bare Si(100), with buckled dimers (p(2×2)) versus amorphous Al2O3 with 7.2 OH per nm², initial uptake of B2H6 with no inhibitor, precursor at 10 Pa; transition-state theory on rev-vdW-DF2//r2SCAN+rVV10 (no better than guessing on published processes) (remark: this method missed its lab check on sticking probabilities; first steps on ideal surfaces, not a film's selectivity; one patch of a glass that a learned potential made; the limits are for a further step that takes 1 s or no time; the slab has a lower form; this approach missed its lab check on selectivity; uptake on Al2O3 may be too high; uptake on bare Si may be too low); log10 relative uptake rate (bare Si vs. Al2O3, 400 °C, lower limit): -1.3; log10 relative uptake rate (bare Si vs. Al2O3, 500 °C, lower limit): -2.8; log10 relative uptake rate (bare Si vs. Al2O3, 600 °C, lower limit): -3.9; high end of the range of log10(rate of uptake on adsorbate-free Si / rate on Al2O3) at 400 °C: 4.0; high end of the range of log10(rate of uptake on adsorbate-free Si / rate on Al2O3) at 500 °C: 3.4; high end of the range of log10(rate of uptake on adsorbate-free Si / rate on Al2O3) at 600 °C: 3.0